CoCu [R-3m] by r2SCAN meta-GGA → imaginary dielectric function ε2 (interband only) at 3 eV 11, imaginary dielectric function ε2 (interband only) at 5 eV 4.7
LiNpF6 [Fm-3m] by r²SCAN shifted to the HSE06 gap → photon energy hν at the 10 per micron onset of direct absorption 6.29 eV, α at 589 nm (direct transitions only) 0.00 per μm, ideal solar cell efficiency η (thickness L = 0.5 μm, direct absorption) 0.3 %
CoZnO3 [P-1, No. 2] by r²SCAN+U → Néel point 28 K, molecular-field ordering temperature 45 K, Curie-Weiss temperature θCW -32 K, magnon bandwidth 28 meV, maximum spin wave speed c_max 8.9 km s⁻¹, minimum spin-wave velocity 2.7 km s⁻¹
Ga4InMg5 [P4/mmm, No. 123] by r2SCAN meta-GGA → free-carrier plasma energy without interband screening 9.53 eV, smallest principal Drude plasma energy ħω_p 9.26 eV, lowest plasmon frequency 12.70 eV, −ε′/ε″ (633 nm) 6.9, solar energy absorption of an opaque layer 13 %, luminous transmittance of a 10 nm thick film 42 %